PBEsol gives B3PN2 (space group Cmc2_1, orthorhombic) (remark: doubtful: it includes the strain energy of another functional's geometry) a mixing energy relative to BN and BP in the P63mc structure of 381.7 meV atom⁻¹.